Computed values

I1 Mn1 O2 (R-3m)
functional: r2SCAN+U
permittivity at 633 nm (ε1): -1.7
permittivity at 633 nm (ε2): 1.8

Ag1 Pt2 Y1 (P4/mmm)
functional: r²SCAN
permittivity at 633 nm (ε1): -2.8
permittivity at 633 nm (ε2): 30